inverse spinel magnesium orthostannate (Imma, no. 74)
functional: DFT-r2SCAN
electrons per atom (filled shells, Sn 5s): 0.7
band centre from the valence band top (filled shells, Sn 5s): -5.82 eV
electrons per atom (filled shells, Sn 5p): 0.9
band centre from the valence band top (filled shells, Sn 5p): -3.40 eV
electrons per atom (filled shells, O 2p): 5.3
band centre from the valence band top (filled shells, O 2p): -1.77 eV